Calculated properties

a-Al2O3 (7.2 F/nm²), surface Al atom (bonded to 4 O, and to F of the adsorbate; 3.0 Å below the adsorbate-free surface's top heavy atom) beside reacted HF (split into F (on Al) and H (on O)), coverage 0.90 per nm²; HSE06 ΔSCF on r²SCAN+rVV10 geometries (remark: its lab check passed, but had no case like this; one small patch, and a learned potential made the glass; the surface is metastable, as it has a lower form; other products may be lower); ΔBE(Al 2p3/2) vs. the substrate peak 0.69 eV